Calculated properties

Q: What does RPBE give for a single Ta adatom at a densely packed step edge of Rh(100)?
A: The energy change for attachment to the step from the lower terrace, relative to the terrace site is -0.380 eV.

Q: What does RPBE give for a single Pd adatom at an A step (with a square microfacet) of Ag(111)?
A: The energy change for attachment to the step from the lower terrace, relative to the terrace site is -0.626 eV.

Task: estimate the PBEsol result for a single Sb adatom at a densely packed step edge of Au(100).
Answer: energy change for attachment to the step from the lower terrace, relative to the terrace site 0.080 eV